At the r2SCAN level, orthorhombic AuLi6 (Cmcm, #63) shows a volume per atom of 19 Å^3/atom.
At the Boltzmann equation in r2SCAN level, tetragonal GdCsS4 (P4/nbm, #125) (remark: without scattering by spins) shows a lattice thermal conductivity anisotropy κ_max/κ_min at 300 K (r2SCAN) of 2.24, a smallest principal value of the lattice thermal conductivity tensor at 300 K calculated with the r²SCAN functional of 1.40 W m⁻¹ K⁻¹ and an orientation-averaged phonon thermal conductivity at 300 K from r²SCAN Boltzmann transport calculations of 2.56 W m⁻¹ K⁻¹.
At the r2SCAN level, orthorhombic CuHfSi (Pnma, #62) shows a B_0 of 165 GPa.
At the HSE06 level, tetragonal In2Ba4Te2Se5 (P4/mbm, #127) shows a theoretical minimum direct energy gap of 2.71 eV.